Relaxed structures from a DFT study of the aqueous cleavage of the Ge-O bond of GeH(GeH3)2-OH (a cluster model of germanium) by acid hydrolysis with H3O⁺; 3 further explicit waters

They can include metastable forms and fragments. Learned potentials proposed many of the starting structures.

The reactants' complex (3 Ge, 17 H and 5 O atoms, charge +1, singlet), relaxed in B3LYP-D4 in a continuum of water:
25
pbc="F F F"
Ge 0.639 2.687 -2.281
Ge 0.293 0.283 -2.047
Ge 1.951 -0.981 -0.774
O -1.33 0.216 -1.016
O -1.148 1.704 1.064
O 0.416 0.089 2.63
O -1.964 -2.124 -0.25
O -0.726 -2.398 2.123
H 0.788 3.298 -0.876
H 1.927 2.92 -3.09
H -0.56 3.325 -3.004
H -0.194 -0.433 -3.32
H 3.141 -1.29 -1.7
H 2.441 -0.13 0.411
H 1.336 -2.292 -0.257
H -1.611 -0.731 -0.71
H -1.287 0.814 -0.181
H -0.635 2.487 0.807
H -0.56 1.195 1.676
H 0.485 0.313 3.572
H 1.329 0.104 2.298
H -2.916 -2.218 -0.092
H -1.528 -2.259 0.636
H -0.286 -1.54 2.328
H -0.001 -3.039 2.054

The products' complex (3 Ge, 17 H and 5 O atoms, charge +1, singlet), relaxed in B3LYP-D4 in a continuum of water:
25
pbc="F F F"
Ge 0.952 -1.027 3.3
Ge 1.717 -0.038 1.206
Ge 0.777 2.121 0.556
O -1.425 -1.786 0.287
O -0.954 0.708 -3.077
O 1.064 -1.3 -0.093
O 1.361 -0.533 -2.498
O -2.497 0.501 -0.772
H 1.562 -2.429 3.476
H 1.388 -0.113 4.458
H -0.583 -1.125 3.264
H 3.227 -0.166 0.936
H 0.877 2.302 -0.968
H -0.698 2.189 0.992
H 1.567 3.235 1.268
H -1.569 -1.783 1.247
H -0.819 1.651 -3.259
H 0.515 -0.073 -2.754
H -1.522 0.682 -2.272
H 0.07 -1.52 0.041
H -1.885 -0.977 -0.048
H 1.455 -1.275 -3.116
H 1.193 -1.011 -1.078
H -2.319 1.249 -0.176
H -3.456 0.517 -0.919

An intermediate (3 Ge, 17 H and 5 O atoms, charge +1, singlet), relaxed in B3LYP-D4 in a continuum of water:
25
pbc="F F F"
Ge -1.785 0.267 0.799
Ge 0.545 0.965 1.01
Ge 2.154 -0.447 2.174
O 1.155 0.595 -0.871
O -0.124 1.716 3.341
O -1.375 -1.363 -2.83
O -0.633 1.306 -2.65
O 0.973 -1.943 -1.466
H -2.41 0.097 2.194
H -2.582 1.317 0.001
H -1.829 -1.078 0.051
H 0.842 2.468 0.919
H 3.055 0.426 3.066
H 1.383 -1.447 3.053
H 3.015 -1.211 1.152
H 1.183 -0.396 -1.077
H 0.641 2.054 3.833
H 0.505 0.966 -1.553
H -0.459 0.983 3.883
H -2.127 -1.563 -2.247
H -1.605 -1.757 -3.686
H -1.349 1.806 -2.229
H -1 0.401 -2.787
H 1.664 -2.287 -2.054
H 0.163 -1.875 -2.023
